- Ga3Al3AsP5 in Cm: AM05 (remark: doubtful: it includes the strain energy of another functional's geometry) mixing enthalpy with respect to P1 GaAlAs2 and P1 GaAlP2 3.752 meV atom⁻¹